{"compound": "RhMo", "space_group": "P4/mmm, no. 123", "method": "r2SCAN meta-GGA", "lattice parameter a [Å]": 2.727, "unit-cell edge length c [Å]": 3.894, "ρ_calc [g/cm3]": 11.40, "average nearest-neighbor distance ⟨d_NN⟩ [Å]": 2.727, "average distance d_avg from Rh to the 12 nearest atoms [Å]": 2.736}
{"compound": "Ni2CoMn3", "space_group": "P4/mmm, no. 123", "method": "r2SCAN meta-GGA", "total magnetic moment per atom [Bohr magnetons per atom]": 2.33}
{"compound": "TaNbSn", "space_group": "I4mm", "method": "HSE06 hybrid DFT", "remark": "doubtful: it includes the strain energy of another functional's geometry", "formation energy per atom [eV/atom]": -0.18}
{"compound": "SrMg3", "space_group": "Fm-3m, no. 225", "method": "r²SCAN-L", "cell volume per atom [Å³/atom]": 27.6}
{"compound": "BaCaCO3F2", "space_group": "P63/mmc", "method": "HSE03", "calculated energy band gap [eV]": 6.62}
{"compound": "Sc2STeSe", "space_group": "P2/m", "method": "optB86b-vdW", "calculated energy band gap [eV]": 0.17}
{"compound": "RhAu2Fe", "space_group": "I-4m2, no. 119", "system": "4 GPa", "method": "HSE06 hybrid DFT", "cell volume per atom [Å³/atom]": 15.1}
{"compound": "MoCr3Nb2", "space_group": "R-3m, no. 166", "system": "(0001) in-plane biaxial strain of +0.5%", "method": "r2SCAN meta-GGA", "cell volume per atom [Å³/atom]": 14.7}
{"compound": "Na2K2SiCN4", "space_group": "Cm, no. 8", "method": "DFT (PBEsol)", "formation energy per atom [eV/atom]": -0.25}
{"compound": "Hf2GeS4Se2", "space_group": "Cm, no. 8", "system": "-1.5% strain along [010], no Poisson relaxation", "method": "HSE06+D3(BJ)", "remark": "without LO-TO splitting", "top zone-centre optical mode [cm^-1]": 373}
{"compound": "GaBAs2", "space_group": "P-4m2, no. 115", "method": "r2SCAN meta-GGA", "calculated energy band gap [eV]": 0.76}
{"compound": "Be2Hg5Te7", "space_group": "R3m", "method": "HISS", "calculated energy band gap [eV]": 0.63}
{"compound": "ceria (CeO2)", "space_group": "Fm-3m", "system": "+1.6% uniaxial strain along [110]", "method": "r2SCAN meta-GGA", "total energy per atom referenced to zero strain [meV atom⁻¹]": 1.595, "uniaxial tensile stress (negative in compression) [GPa]": 2.652}
{"compound": "Ga2Li2Se3Te", "space_group": "C2, no. 5", "method": "PET-MAD-S 1.6 (machine-learned potential)", "bulk modulus B_0 [GPa]": 35}
{"compound": "In2Al5As4Bi3", "space_group": "R3m, no. 160", "system": "+1.6% strain along [1-100], no Poisson relaxation", "method": "DFT (PBEsol)", "remark": "without LO-TO splitting", "top zone-centre optical mode [cm^-1]": 344}
{"compound": "IrSrGe2", "space_group": "R-3m, no. 166", "system": "using the SrNiGe2 cell parameters", "method": "r2SCAN meta-GGA", "mean density of states in a window of roughly ±0.2 eV centred on E_F [states/eV per atom]": 0.442, "average v_F [10⁵ m/s]": 5.141, "unscreened plasma energy averaged over polarisation directions [eV]": 4.394, "Drude plasma frequency for light polarized in the basal plane [eV]": 5.200, "ω_p ∥ c [eV]": 1.958, "(ρλ)_avg over directions [10⁻¹⁶ Ω m²]": 16.06}